First-principles data

| crystal | system | method | remark | desorption energy of the gas-phase product [eV] |
|---|---|---|---|---|
| α-cristobalite SiO2(101) slab terminated by 4.9 single Si–OH groups per nm² of surface | etch step (*O)2SiF2 + HCl(g) + NH3(g) → (*O)SiClF2 + *OH + NH3(g) (HCl breaking the Si-O back bond, with NH3 as the proton's relay; once the site has reacted with 1 HF), in-plane cell area of 1.63 nm² | HSE06-D3(BJ)//r2SCAN+rVV10 with a CCSD(T) cluster correction | not checked against measurements; a better way to the gas may need less | 0.66 |